Calculated properties

glassy In2O3, In atom (bonded to 5 O; 3.13 Å from the defect) at an O vacancy holding one H (charge -1; as H on metal; the missing O was bonded to 4 In; nearest metals In at 1.9 Å, In at 2.2 Å, In at 2.4 Å, In at 2.4 Å and In at 3.4 Å) | LAK on r2SCAN geometries (remark: such values missed their lab check, which had only other elements; a learned potential made the glass; it may ionize in a larger cell; metals trap two of the electrons, and in HSE06 such forms are almost never as stable as charge +1; includes a lasting rearrangement of the glass) | quadrupole coupling C_Q of ¹¹⁵In: 246 MHz
amorphous SiO2 with 1.4 free OH per nm², ligand transfer O* + PF5 → O-PF4* + F*, which hands F to a top Si atom (originally bonded to 4 O), 1.45 nm² cell | HSE06-D3(BJ)//r2SCAN+rVV10 (remark: not checked against measurements; one patch of a glass that a learned potential made; the site is in a strained three-membered ring; the surface is metastable, as it has a lower form) | adsorption energy before reaction (negative if bound): -0.53 eV
gallium monoarsenide (GaAs) [No. 216], Ga vacancy at the perfect screw dislocation, Burgers vector 1/2⟨110⟩, line along ⟨110⟩, core structure: glide set, reconstructed with a double period, one defect per 16.0 Å of line | HSE06 on r2SCAN geometries (remark: the same calculation in r2SCAN missed its lab check in Si; may include the metastable core's own relaxation) | binding energy to the dislocation (positive if they attract, Fermi level at mid-gap, charge -1 at the core and -2 in the bulk): 1.98 eV | binding energy to the dislocation (positive if they attract, charge +1): 2.04 eV | binding energy to the dislocation (positive if they attract, charge -1): 2.26 eV | binding energy to the dislocation (positive if they attract, charge -2): 1.45 eV | binding energy to the dislocation (positive if they attract, charge -3): 0.94 eV
Ta at the Σ17 (530)[001] symmetric tilt grain boundary in bcc Mo, 1.15 solute atoms per nm² | r2SCAN meta-GGA (remark: this method missed its lab check) | segregation energy from its most stable site in bulk Mo (negative if bound) (most stable site): -0.10 eV
O vacancy complexed with added fluorine near the interface of a Si4O5N2 film with its Si(001) substrate, distance from interface 1 into the amorphous Si4O5N2: 0.6 Å | HSE06 hybrid DFT (remark: one site in one model; not checked against measurements) | binding energy (positive if bound) relative to a free F atom (charge +1 before and after): 6.77 eV | binding energy (positive if bound) relative to a free F atom (charge 0 before and after): 5.70 eV | binding energy (positive if bound) relative to a free F atom (charge -1 before and after): 6.72 eV | binding energy (positive if bound) relative to a free F atom (Fermi level at the VBM of Si): 6.15 eV | binding energy (positive if bound) relative to a free F atom (Fermi level at mid-gap of Si): 5.70 eV | binding energy (positive if bound) relative to a free F atom (Fermi level at the CBM of Si): 6.23 eV
interstitial B in amorphous WSi2, largest-void insertion with ionic relaxation, mean of the per-site values | PBEsol on r2SCAN geometries (remark: the same calculation in r2SCAN missed its lab check; a learned potential made the glass; other atoms move most in some hops; single hops understate the barrier to diffusion) | barrier of the easiest single hop: 0.95 eV | solution energy at the easiest hop's saddle (against bulk B): 1.27 eV
fluorinated monoclinic HfO2(-111), with 18.3 F per nm², ligand transfer F* + SiHCl(CH3)2 → H* + SiFCl(CH3)2, which hands H to a top Hf atom (originally bonded to 5 F and 3 O), 1.31 nm² cell | transition-state theory on r2SCAN+rVV10 (remark: this method missed its lab check on barriers; the products lie above the transition state; the starting site has a lower form; the surface is metastable, as it has a lower form) | log10 of the rate of crossing the barrier in s⁻¹ (from the gas at 1 Torr, per free site, 150 °C): -7.3 | log10 of the rate of crossing the barrier in s⁻¹ (from the gas at 1 Torr, per free site, 250 °C): -6.0 | log10 of the rate of crossing the barrier in s⁻¹ (from the gas at 1 Torr, per free site, 350 °C): -5.1 | log10 of the rate constant of crossing the barrier in s⁻¹ (from the adsorbed state, 150 °C): -1.9 | log10 of the rate constant of crossing the barrier in s⁻¹ (from the adsorbed state, 250 °C): 0.6 | log10 of the rate constant of crossing the barrier in s⁻¹ (from the adsorbed state, 350 °C): 2.4
6-coordinate surface site on α-AlF3(01-12), reaction AlH2* + F* + SiH4(g) → AlH3* + SiH3F(g) at a top Al atom (originally bonded to 6 F), 1.92 nm² surface cell | RPBE//r2SCAN+rVV10 (remark: not checked against measurements) | reaction energy of the ligand's uptake: 0.85 eV
amorphous InGaZnO4 generated with a cooling rate of 270 K/ps, O atom (neighbours Ga at 1.98 Å (which has 5 O), In at 2.07 Å (4 O), In at 2.08 Å (5 O); 3.18 Å from the defect) at an O vacancy (charge +2; the missing O was bonded to 2 In, 1 Ga and 1 Zn; nearest metals In at 2.3 Å, Zn at 2.5 Å, In at 3.0 Å, Ga at 3.3 Å and Ga at 3.4 Å), broadening width 1 eV, energies corrected to reproduce the experimental peak in ZnO | r2SCAN with half a core hole (remark: such values missed their lab check; a learned potential made the glass; includes a lasting rearrangement of the glass) | onset of the O K-edge absorption (where the cross-section reaches 0.25 Mb): 531.23 eV | centroid of the O K-edge absorption (over 528 to 548 eV): 538.60 eV | peak energy of the O K-edge absorption (1st of 4 peaks): 533.1 eV | peak energy of the O K-edge absorption (2nd of 4 peaks): 534.9 eV | peak energy of the O K-edge absorption (3rd of 4 peaks): 540.3 eV | peak energy of the O K-edge absorption (4th of 4 peaks): 543.9 eV
clean silicon (001) 2×1 surface under an equibiaxial in-plane strain of −3.0%, neutral Bi atom on Si's site, 2.22 nm² surface cell | rev-vdW-DF2//r2SCAN+rVV10 (remark: r2SCAN+rVV10 missed its lab check; may include the trapping of the dopant's carrier) | segregation energy from the ninth atomic layer to the top atomic layer (negative if favourable): -2.33 eV | segregation energy from the ninth atomic layer to the second atomic layer (negative if favourable): -0.73 eV | segregation energy from the ninth atomic layer to the third atomic layer (between the dimer rows) (negative if favourable): -0.38 eV | segregation energy from the ninth atomic layer to the third atomic layer (under a dimer row) (negative if favourable): -0.29 eV | segregation energy from the ninth atomic layer to the fourth atomic layer (between the dimer rows) (negative if favourable): -0.32 eV | segregation energy from the ninth atomic layer to the fourth atomic layer (under a dimer row) (negative if favourable): -0.14 eV
AlCl2I on Al-terminated D0₂₃-ZrAl3(110) | rev-vdW-DF2 | zero-point energy change on adsorption: 0 eV | net Bader charge on the adsorbate: -1.28 e | work function change on adsorption (one adsorbate per 1.47 nm²): 0.30 eV | highest harmonic wavenumber of the adsorbate: 374 cm-1
indium gallium oxide (amorphous, 2 In per 1 Ga), O atom (bonded to 4 In; 3.31 Å from the defect) at interstitial H (charge -1; as a hydroxyl; nearest metals Ga at 2.4 Å, In at 2.5 Å, In at 2.6 Å, In at 2.6 Å and In at 2.9 Å) | r2SCAN meta-GGA (remark: such values missed their lab check; a learned potential made the glass; it may ionize in a larger cell; metals trap two of the electrons, and in HSE06 such forms are almost never as stable as charge +1; the sign means little, as η is near 1) | quadrupole coupling C_Q of ¹⁷O: 2.91 MHz | field-gradient asymmetry η: 0.98
titanium diboride (TiB2) [No. 191], AlB2-type, (10-10)[-12-10] shear, other stress components relaxed | RPBE (remark: not checked against measurements) | engineering shear strain at the peak stress: 28 %
aluminium nitride (AlN), defect pair of H in an interstitial position and a substitutional Li impurity at the Al site (H(i)–Li(Al)), defect charge +1, Cs point symmetry | RPBE at r2SCAN's lattice (remark: the ground state's spin is unsure) | bond length H-N (at the defect): 1.019 Å | distance H···N (to the nearest acceptor that the defect's H faces): 2.56 Å | bond length Li-H (at the defect): 1.893 Å
reconstructed, unterminated β-Ga2O3(010) slab, recoil ejection of Ga from the surface, T = 0 K, cell area A = 1.37 nm², E_recoil = 14.6 eV, outward and ⊥ surface, Ga bound to 4 substrate O atoms, height −0.29 Å relative to the topmost atom, single trajectory | r2SCAN molecular dynamics | greatest force pulling the Ga back: 6.20 eV/Å | rise of the Ga at the greatest force: 0.89 Å | angle of its flight from the normal (as the Ga comes clear): 0 degrees | kinetic energy of its lateral motion (as the Ga comes clear): 0.00 eV | kinetic energy of the slab (as the Ga comes clear): 0.95 eV | largest displacement in the slab (as the Ga comes clear): 1.05 Å
Si0.5Ge0.5(100)-(2×1), with one Cl on each dimer atom, etch step (*Si)SiCl3 + *Ge-Cl → *Si-*Ge + SiCl4(g), where the two that stay were already bonded before the step (SiCl4 leaving, with a neighbour's Cl; once the site has reacted with 2 Cl2), at the Si that starts bonded to Cl at 2.05, Cl at 2.05, Cl at 2.06 and Si at 2.46 Å, whose 2.46 Å bond breaks, 1.22 nm² cell | r2SCAN+rVV10 (remark: this method missed its lab check on barriers; includes the strain of a crowded layer; one random arrangement of the alloy) | activation barrier: 0.66 eV
2H-molybdenum(IV) selenide, substitutional Ca impurity at the Mo site (Ca(Mo)) | DD-RSH-CAM (remark: a charge may not be stable; a further charge may be stable) | lowest stable charge: -2 e
indium gallium oxide (amorphous, 1 In per 2 Ga), O atom (bonded to 2 In and 1 Ga; 3.51 Å from the defect) at an O vacancy (charge 0; the missing O was bonded to 2 In and 2 Ga; nearest metals In at 1.8 Å, Ga at 2.1 Å, Ga at 2.1 Å, In at 2.6 Å and Ga at 3.3 Å) | r2SCAN meta-GGA (remark: not checked against measurements; a learned potential made the glass; with the core hole its sign may differ) | initial-state O 1s binding-energy shift (relative to its element's mean in the defect-free film): -0.08 eV | initial-state O 1s binding-energy shift (relative to the same atom without the defect): 0.06 eV
polar Pca2₁ ZrO2 containing Sc on 12.5% of cation sites together with compensating O-site vacancies on 3.12% of O sites, (001) film, +2% biaxial strain, Zr28Sc4O62 SQS cell, single domain, axis 1 = long axis, axis 3 ∥ P (fluorite reference) | DFT (PBEsol) (remark: not checked against measurements) | elastic constant C44: 63 GPa | elastic constant C55: 37 GPa | elastic constant C66: 68 GPa
Mg-on-Ga substitutional defect near the amorphous HfO2/amorphous InGa3Zn2O8 heterointerface, 4-coordinated site (all O) in amorphous InGa3Zn2O8, 0.5 Å away from interface 2 | r2SCAN meta-GGA (remark: one site in one model; shallow levels aren't counted) | stable charge with the Fermi level at the VBM of amorphous InGa3Zn2O8: 1 e | stable charge with the Fermi level at the CBM of amorphous InGa3Zn2O8: -1 e
Ru(10-10) with a terrace Cl coverage of 1.1 nm⁻², etch step *RuO + *Cl → RuOCl(g) (the Ru is an adatom, and takes Cl from the terrace), 0.92 nm² surface cell | r2SCAN+rVV10 (remark: r2SCAN+rVV10's magnetism here may be an artefact; the saddle may be that of another motion) | Bader charge of the reacting Cl atom at the transition state: -0.51 e
anatase titanium(IV) oxide, substitutional Co impurity at the Ti site (Co(Ti)), charge -1, spin 2, about Cs symmetry, nucleus: Ti with 6 O at 1.87 to 2.00 Å, 3.78 Å from the atom with the most spin | r2SCAN on HSE06 geometries (remark: not checked against measurements) | quadrupole coupling eQVzz/h of ⁴⁷Ti: -10.1 MHz
indium zinc oxide (amorphous, 1 In per 2 Zn), O atom (bonded to 1 In and 2 Zn; to 2 In and 1 Zn without the defect; 2.73 Å from the defect) at interstitial H (charge -1; as a hydroxyl; nearest metals Zn at 2.5 Å, In at 2.8 Å, Zn at 2.9 Å, Zn at 3.1 Å and In at 3.1 Å) | HSE06 on r2SCAN geometries (remark: such values missed their lab check; a learned potential made the glass; it may ionize in a larger cell; metals trap two of the electrons, and in HSE06 such forms are almost never as stable as charge +1) | quadrupole coupling C_Q of ¹⁷O: 4.54 MHz
single Ag adatom on clean Si(100)-p(2×2) with buckled dimers | r2SCAN+rVV10 (remark: this method missed its lab check on metal adatoms) | adsorption energy from the free atom (negative if bound): -2.785 eV
TiF3 adsorbed on Si/Ti-terminated C54-TiSi2(131) (axes a < b < c) | rev-vdW-DF2 (remark: this method missed its lab check on binding energies) | harmonic free energy of adsorption at 10 Pa (200 °C): -2.55 eV | harmonic free energy of adsorption at 10 Pa (300 °C): -2.27 eV | harmonic free energy of adsorption at 10 Pa (400 °C): -2.00 eV
GaP (space group F-43m) doped with 7.7×10²⁰ cm⁻³ C occupying 3.12% of the P sublattice, periodic dopants in the neutral charge state, lattice vectors of the r2SCAN-relaxed undoped host, spin-orbit effects omitted | r2SCAN meta-GGA (remark: not checked against measurements) | dopant scattering potential for holes (rms matrix element times cell volume, between states 0.58 Å⁻¹ apart and 0.27 eV from the band edge): 30 eV Å³
P adatom on W(211) | transition-state theory on RPBE with PBEsol's prefactor (remark: the same calculation in r2SCAN+rVV10 missed its lab check on barriers) | rate per path of hopping in the easiest direction (25 °C): 910 s⁻¹ | rate per path of hopping in the easiest direction (100 °C): 86000 s⁻¹ | rate per path of hopping in the easiest direction (250 °C): 1.6e+07 s⁻¹ | rate per path of hopping in the easiest direction (400 °C): 2.8e+08 s⁻¹
gaseous AsMe2(NHMe), name: dimethyl(methylamino)arsine | binary-encounter-Bethe (BEB) theory on G0W0 levels//ωB97X-D3(BJ) (remark: not checked against measurements) | total electron-impact ionization cross section at 10 eV: 0.384 Å² | total electron-impact ionization cross section at 12 eV: 1.16 Å² | total electron-impact ionization cross section at 15 eV: 2.86 Å² | total electron-impact ionization cross section at 20 eV: 6.66 Å² | total electron-impact ionization cross section at 30 eV: 11.9 Å² | total electron-impact ionization cross section at 50 eV: 15.9 Å²
Pd2Si [P-62m], Bi on Pd's site, the lowest of the inequivalent sites | r2SCAN meta-GGA | Bader charge of Bi: 0.57 e | magnetic moment of Bi: 0 μB | relaxation volume: 19.3 Å³ | shortest Bi-Pd distance: 2.71 Å | shortest Bi-Si distance: 3.00 Å
CuZn [Pm-3m], (111) surface, 16.9 Å slab, relaxed in the 1×1 cell, cut between atomic planes 0.84 Å apart, with Zn outermost on one side and Cu on the other, on the side cut with Cu outermost, for the Zn atom 0.50 Å below the outermost atom | r2SCAN meta-GGA (remark: may depend on the slab's thickness) | outward displacement from the bulk site: 0.07 Å | lateral displacement from the bulk site: 0.00 Å | Bader charge: 0.13 e | shortest Zn-Cu distance: 2.435 Å
Al(N(CH3)2)2(Me-amd) adsorbed on Al-terminated θ-CuAl2(001), Me-amd: N,N'-dimethylacetamidinate | optB88-vdW//rev-vdW-DF2 (remark: the same calculation in rev-vdW-DF2 missed its lab check on binding energies) | harmonic free energy of adsorption at 10 Pa (400 °C): 0.06 eV
amorphous In-Zn oxide (In:Zn = 2:1), O atom (bonded to 4 In at 2.07 to 2.30 Å), defect-free, quenched sample 3 | HSE06 on r2SCAN geometries (remark: such values missed their lab check; a learned potential made the glass) | quadrupole coupling C_Q of ¹⁷O: -2.85 MHz